DFT results

r²SCAN run on amorphous In-Ga-Zn-O (In:Ga:Zn = 3:2:1), In atom (bonded to 5 O; 3.99 Å from the defect) at an O vacancy (charge 0; the missing O was bonded to 3 In and 1 Ga; nearest metals In at 1.9 Å, In at 2.1 Å, In at 2.4 Å, Ga at 2.4 Å and Ga at 3.7 Å) (remark: such values missed their lab check, which had only other elements; a learned potential made the glass; it may ionize in a larger cell) finished: quadrupole coupling constant C_Q of ¹¹⁵In = 71 MHz, quadrupolar asymmetry parameter η_Q = 0.88
r²SCAN run on amorphous In-Ga-Zn-O (In:Ga:Zn = 4:1:1), In atom (bonded to 6 O; to 5 O without the defect; 3.78 Å from the defect) at an O vacancy (charge +2; the missing O was bonded to 2 In and 1 Zn; nearest metals In at 2.3 Å, Zn at 2.4 Å, In at 2.6 Å, Zn at 2.9 Å and In at 3.1 Å) (remark: such values missed their lab check, which had only other elements; a learned potential made the glass) finished: quadrupole coupling constant C_Q of ¹¹⁵In = -234 MHz, quadrupolar asymmetry parameter η_Q = 0.63
r²SCAN run on amorphous In-Ga-Zn-O (In:Ga:Zn = 3:1:1), In atom (bonded to 6 O; 2.58 Å from the defect) at interstitial H (charge +1; as a hydroxyl; nearest metals In at 2.6 Å, In at 2.6 Å, In at 2.6 Å, Ga at 2.7 Å and In at 2.8 Å) (remark: such values missed their lab check, which had only other elements; a learned potential made the glass; includes a lasting rearrangement of the glass) finished: quadrupole coupling constant C_Q of ¹¹⁵In = 162 MHz, quadrupolar asymmetry parameter η_Q = 0.85
r²SCAN run on amorphous indium-zinc oxide (1:2 In:Zn), In atom (bonded to 6 O; 3.89 Å from the defect) at an O vacancy (charge 0; the missing O was bonded to 2 In and 2 Zn; nearest metals In at 1.7 Å, Zn at 2.1 Å, Zn at 2.4 Å, In at 2.6 Å and Zn at 3.2 Å) (remark: such values missed their lab check, which had only other elements; a learned potential made the glass; it may ionize in a larger cell) finished: quadrupole coupling constant C_Q of ¹¹⁵In = 148 MHz, quadrupolar asymmetry parameter η_Q = 0.40